First-principles data

* Hf2ZrTi2N5 (Cm), +1.2% biaxial strain in the (010) plane: PET-OMat-S (machine-learned potential) energy relative to the unstrained cell 5.109 meV/atom, mean in-plane stress, positive in tension 5.989 GPa
* wurtzite aluminum antimonide, -2.4% equibiaxial strain in (11-20): MACE-MPA-0 (machine-learned potential) energy relative to the unstrained cell 9.796 meV/atom, mean in-plane stress, positive in tension -2.189 GPa
* Ga4Al3P7 (R3m), +2% biaxial strain in the (0001) plane: DFT-PBE energy relative to the unstrained cell 8.911 meV/atom, mean in-plane stress, positive in tension 3.421 GPa
* Ga4AlPAs4 (R3m), -1% equibiaxial strain in (0001): SevenNet-0+D3(BJ) (machine-learned potential) energy relative to the unstrained cell 1.761 meV/atom, mean in-plane stress, positive in tension -1.268 GPa
* GeSiO4 (C2), +3% equibiaxial strain in (010): MACE-MPA-0 (machine-learned potential) energy relative to the unstrained cell 8.337 meV/atom, mean in-plane stress, positive in tension 2.719 GPa
* FeCo2Pt (Cm), +1.5% [001] uniaxial strain, lateral dimensions fixed: SevenNet-l3i5 (machine-learned potential) energy relative to the unstrained cell 2.804 meV/atom, uniaxial stress, positive in tension 4.720 GPa
* Sr2ZrRuO6 (I4/m), +2.4% [001] uniaxial strain, lateral dimensions fixed: MACE-MPA-0 (machine-learned potential) energy relative to the unstrained cell 6.757 meV/atom, uniaxial stress, positive in tension 6.476 GPa
* 1T-SnSe2 (P-3m1), -1.5% biaxial strain in the (0001) plane: MACE-MPA-0+D3(BJ) (machine-learned potential) energy relative to the unstrained cell 4.419 meV/atom, mean in-plane stress, positive in tension -1.885 GPa
* CsKPtF6 (F-43m), uniaxial strain ∥ [111]: +3%: DFT-PBEsol energy relative to the unstrained cell 0.055 meV/atom, uniaxial stress, positive in tension 0.197 GPa
* YSc2In2N5 (R3m), +1% equibiaxial strain in (0001): DFT-PBEsol energy relative to the unstrained cell 3.104 meV/atom, mean in-plane stress, positive in tension 4.066 GPa
* CoBr2 (cobalt dibromide), atomically thin sheet, uniaxial Δa/a0 = +2.4%, with a the shortest lattice vector: PET-OMat-S (machine-learned potential) energy relative to the unstrained cell 2.267 meV/atom, uniaxial stress, positive in tension 0.726 N/m
* Sn2GeSi (P-4m2), +1% biaxial strain in the (001) plane, other dimensions held: DFT-PBEsol energy relative to the unstrained cell 1.950 meV/atom, mean in-plane stress, positive in tension 1.227 GPa